## amorphous SiO2/largely crystalline HfO2 with a layer of Cs-Tl oxide containing 50% Cs and 50% Tl
DFT (r2SCAN) results
remark: a learned potential made the glass
Vt shift: -1.722 V
increase in total thickness (Δd): 3.370 Å
ΔE per cation vs. crystalline oxide: -1.212 eV

## amorphous SiO2/largely crystalline HfO2 with an oxide layer of Tb, at 10.9×10¹⁴ cations/cm²
DFT (r2SCAN) results
remark: a learned potential made the glass; this method failed its lab check
Vt shift: -0.633 V
increase in total thickness (Δd): 3.884 Å
ΔE per cation vs. crystalline oxide: -0.048 eV

## amorphous SiO2/largely crystalline HfO2 with a layer of B-P oxide containing 75% B and 25% P
DFT (r2SCAN) results
remark: a learned potential made the glass
Vt shift: -0.310 V
increase in total thickness (Δd): 2.634 Å
ΔE per cation vs. crystalline oxide: -0.092 eV

## amorphous SiO2/largely crystalline HfO2 with a layer of Ga-Pr oxide containing 75% Ga and 25% Pr
DFT (r2SCAN) results
remark: a learned potential made the glass
Vt shift: -0.034 V
increase in total thickness (Δd): 2.235 Å
ΔE per cation vs. crystalline oxide: 0.028 eV

## a-SiO2/largely crystalline HfO2 with a layer of (Ca,Ce)Ox, Ca:Ce = 50:50, at 10.9×10¹⁴ cations/cm²
DFT (r2SCAN) results
remark: a learned potential made the glass; this method failed its lab check
Vt shift: -0.842 V
increase in total thickness (Δd): 3.756 Å
ΔE per cation vs. crystalline oxide: -0.046 eV

## amorphous SiO2/largely crystalline HfO2 with an oxide layer of 75% Ra and 25% Y
DFT (r2SCAN) results
remark: a learned potential made the glass
Vt shift: -0.952 V
increase in total thickness (Δd): 3.462 Å
ΔE per cation vs. crystalline oxide: -0.994 eV

## amorphous SiO2/largely crystalline HfO2 with an oxide layer of 50% Tm and 50% Zr
DFT (r2SCAN) results
remark: a learned potential made the glass
Vt shift: -0.135 V
increase in total thickness (Δd): 2.584 Å
ΔE per cation vs. crystalline oxide: 0.281 eV

## a-SiO2/largely crystalline HfO2 stack with a dipole layer of NbO_x, 10.9×10¹⁴ cations cm⁻²
DFT (r2SCAN) results
remark: a learned potential made the glass; this method failed its lab check
Vt shift: -0.447 V
increase in total thickness (Δd): 5.015 Å
ΔE per cation vs. crystalline oxide: 0.113 eV

## amorphous SiO2/largely crystalline HfO2 with a layer of Ca-Mg oxide containing 75% Ca and 25% Mg
DFT (r2SCAN) results
remark: a learned potential made the glass
Vt shift: -0.756 V
increase in total thickness (Δd): 1.872 Å
ΔE per cation vs. crystalline oxide: -0.467 eV

## a-SiO2/largely crystalline HfO2 with a layer of (Dy,La)Ox, Dy:La = 50:50, at 3.6×10¹⁴ cations/cm²
DFT (r2SCAN) results
remark: a learned potential made the glass; this method failed its lab check
Vt shift: -0.312 V
increase in total thickness (Δd): 1.433 Å
ΔE per cation vs. crystalline oxide: -0.435 eV

## amorphous SiO2/largely crystalline HfO2 with an oxide layer of 75% Dy and 25% Cs
DFT (r2SCAN) results
remark: a learned potential made the glass
Vt shift: -0.760 V
increase in total thickness (Δd): 2.876 Å
ΔE per cation vs. crystalline oxide: -0.507 eV

## amorphous SiO2/largely crystalline HfO2 with a layer of Y-Nb oxide containing 75% Y and 25% Nb
DFT (r2SCAN) results
remark: a learned potential made the glass
Vt shift: -0.374 V
increase in total thickness (Δd): 2.733 Å
ΔE per cation vs. crystalline oxide: -0.102 eV